Simulation summary

| crystal | space group | functional | remark | calculated band-gap energy [eV] |
|---|---|---|---|---|
| EuCa3Br8 | R-3m | HSE06 | - | 3.0 |
| ZrTeS | P63mc | HSE06 | - | 0.3 |
| In4Ag3Sr2Ge | P-4m2 | r²SCAN | - | 0.0 |
| C9H19Cl2N3O5Pt | P-1 | r2SCAN+rVV10 | - | 2.8 |
| CoLaCsCl6 | C2 | HSE06 | - | 4.6 |
| TmCs3F6 | P-1 | r²SCAN | 4f levels left out | 7.0 |
| ReLi3H6 | Cmc21 | HSE06 | - | 2.5 |
| LaYAu2 | P4/mmm | r²SCAN | - | 0.0 |
| Ga2BaSi2 | Cmcm | HSE06 | - | 0.0 |
| Pt2PdCuO6 | Cmmm | HSE06 | - | 1.5 |
| SnInTe2 | R-3m | r2SCAN+rVV10 | - | 0.0 |
| PtIrYGe2 | P4/nmm | r²SCAN | - | 0.0 |
| VBeKTe3 | P21/m | HSE06 | - | 0.2 |
| CdRbB3O6 | C2/c | HSE06 | - | 5.5 |
| Al5ZnS8 | F-43m | r²SCAN | - | 0.0 |
| RuMgO4 | P21/c | HSE06 | - | 0.8 |
| Sr4GeSe5 | I4 | HSE06 | - | 3.0 |
| Cu2ThSrGe2 | P-3m1 | HSE06 | - | 0.0 |
| Bi2C3O9 | I213 | HSE06 | - | 5.2 |
| Au4Ge | Cmmm | HSE06 | - | 0.0 |
| TlNaRb2Cl4 | P2/m | r2SCAN+rVV10 | - | 4.1 |
| YLaTe3 | Pnma | r2SCAN+rVV10 | - | 0.4 |
| InMgSr | C2/m | r²SCAN | - | 0.0 |
| SnInY | P3m1 | HSE06 | - | 0.0 |